r2SCAN on r2SCAN+rVV10 geometries predicts that 2H-WS2 (space group P63/mmc) with Se replacing 1% of the S atoms (3.7×10²⁰ cm⁻³) (bulk layered structure, periodically repeated neutral impurities, r2SCAN+rVV10 lattice of the pure host, spin-orbit coupling not included) (remark: not checked against measurements) has an energy of the conduction-band valley on the K→H line at 0.25 of its length relative to the CB minimum, undoped host of 0.169 eV and a change on doping in the energy of the conduction valley at 0.25 of the way from K to H relative to the band edge of 0.009 eV. HSE06 on r2SCAN+rVV10 geometries predicts that 2H-WS2 (space group P63/mmc) with Te replacing 2.08% of the S atoms (7.7×10²⁰ cm⁻³) (bulk layered structure, periodically repeated neutral impurities, r2SCAN+rVV10 lattice of the pure host, spin-orbit coupling not included) (remark: not checked against measurements) has an energy of the conduction-band valley on the K→H line at 0.25 of its length relative to the CB minimum, undoped host of 0.122 eV and a change on doping in the energy of the conduction valley at 0.25 of the way from K to H relative to the band edge of 0.066 eV.